crystal & system & theory & remark & energy relative to 0.937 rock-salt SrO + 0.063 rock-salt MgO [meV per formula unit] \\
\hline
rocksalt SrO with 1 Sr replaced by Mg in a supercell of 16 formula units & no external stress & LDA & not checked against measurements & 92.6 \\